{"compound": "GaMnSr₂O₅", "space_group": "P4/mmm", "method": "r2SCANh", "r2SCANh band gap [eV]": 2.54, "difference between the direct and fundamental band gaps (r2SCANh) [eV]": 0.09}